With DFT-PBEsol, we obtain for Be4Fe3RuSi4 in #44 (remark: doubtful: it relaxed to a cell whose proportions differ from the given one's by over 8%) a formation energy referenced to the I4mm phases of BeRuSi and BeFeSi of 19.73 meV per atom.